DFT results

r2SCAN+U gives Fe4MnZnO8 [F-43m] an elastic shear modulus of 70 GPa and a tensile modulus of 185 GPa.
DFT (r2SCAN) predicts that hexagonal GeO2 has an elastic shear modulus of 27 GPa and a tensile modulus of 67 GPa. In the lab, GeO2 (amorphous) shows a Young's modulus of 43 GPa. In the lab, GeO2 (rutile structure, P42/mnm) shows a shear modulus of 150.8 GPa (298 K, isotropic average).
DFT (r2SCAN) gives the AlGa2N3 (010) surface [Imm2] a surface formation energy of 2.0 J m-2.
DFT (r2SCAN) predicts that the AlBi3Sb2O11 (010) surface [Pc] has a surface formation energy of 0.9 J m-2.
r2SCAN+rVV10 gives α-SnS [Pnma] a ΔE_f of -0.5 eV/atom. In experiments on it, the formation enthalpy is -100 kJ/mol (298 K).
hybrid DFT (HSE06) gives NaSbI4 [P2/c] a computed smallest direct gap of 2.69 eV.
diffusion Monte Carlo on cohesion (with LDA's fixed nodes, against r2SCAN+rVV10) predicts that Ba2SiTe4 [P21/m] has a ΔE_coh (DMC − DFT) of -0.18 eV/atom.
r2SCAN+rVV10 gives the InAsTe3 (0001) surface [R3m] a surface formation energy of 0.2 J m-2.